{"compound": "CaNiPd2O6", "space_group": "Cmmm", "system": "temperature: 300", "method": "Boltzmann equation in PET-MAD, on a structure that the potential relaxed and DFT didn't", "coherence (tunnelling) conductivity normalised to total κ_L at room temperature (BTE, MLIP force constants) [%]": 0.70, "fraction of the scattering of heat-carrying phonons arising from four-phonon (4ph) processes at room temperature in a Boltzmann transport calculation with a machine learning interatomic potential (MLIP) [%]": 5.9, "cutoff MFP giving half of the total lattice thermal conductivity at room temperature by the BTE with a machine-learned force field [nm]": 113.4, "κ_L along a at room temperature (MLIP, BTE) [W m-1 K-1]": 29.31, "bb component of the lattice thermal conductivity tensor at room temperature (BTE with MLIP force constants) [W m-1 K-1]": 24.46, "c-axis lattice thermal conductivity at room temperature from the Boltzmann transport equation with a machine-learned potential [W m-1 K-1]": 35.37}
{"compound": "Tl2Ca2O5", "space_group": "Cmc21", "system": "temperature: 300", "method": "Boltzmann equation in PET-MAD, on a structure that the potential relaxed and DFT didn't", "coherence (tunnelling) conductivity normalised to total κ_L at room temperature (BTE, MLIP force constants) [%]": 14.44, "fraction of the scattering of heat-carrying phonons arising from four-phonon (4ph) processes at room temperature in a Boltzmann transport calculation with a machine learning interatomic potential (MLIP) [%]": 6.8, "cutoff MFP giving half of the total lattice thermal conductivity at room temperature by the BTE with a machine-learned force field [nm]": 13.9, "κ_L along a at room temperature (MLIP, BTE) [W m-1 K-1]": 4.46, "bb component of the lattice thermal conductivity tensor at room temperature (BTE with MLIP force constants) [W m-1 K-1]": 2.60, "c-axis lattice thermal conductivity at room temperature from the Boltzmann transport equation with a machine-learned potential [W m-1 K-1]": 2.01}